| compound | case | theory | remark | result |
|---|---|---|---|---|
| monoclinic ZrO₂ | defect pair of a germanium-on-zirconium substitution and a hafnium-on-zirconium substitution, charge -1, spin 1/2, about C1 symmetry, nucleus: O with 3 Zr at 2.08 to 2.19 Å, 2.57 Å from the atom with the most spin | HSE06 | this charge is never the stable one | smallest-magnitude principal value of the ¹⁷O hyperfine tensor -27.8 MHz; intermediate-magnitude principal value of the ¹⁷O hyperfine tensor -27.9 MHz; oxygen-17 hyperfine interaction tensor eigenvalue farthest from zero -42.5 MHz; core spin-polarisation contribution to A_iso(¹⁷O) 3.37 MHz |
| gaseous La(SH)2 | name: bis(sulfanyl)lanthanum | binary-encounter-Bethe (BEB) theory on G0W0 levels//ωB97X-D3(BJ) | not checked against measurements | total ionization cross section at an incident electron energy of 50 eV 16.7 Å²; total ionization cross section at an incident electron energy of 70 eV 16.4 Å²; total ionization cross section at an incident electron energy of 100 eV 14.9 Å²; total ionization cross section at an incident electron energy of 200 eV 10.9 Å²; total ionization cross section at an incident electron energy of 500 eV 5.97 Å²; total ionization cross section at an incident electron energy of 1000 eV 3.52 Å² |